DFT results

formula & space group & case & theory & remark & result \\
\hline
CdZn₃O₄ & Cm, #8 & (100) biaxial strain, ε_∥ = +2%, ε_⊥ = 0 & GGA-PBEsol & - & avg. NN distance r_NN 2.017 Å; shortest bond length from Cd to its first coordination sphere 2.172 Å; longest Cd–neighbour distance in the first coordination sphere 2.221 Å \\
HfCrN₂ & P6̄, #174 & - & PET-OMat-S (machine-learned potential) & not the ground state & bulk modulus B 227 GPa \\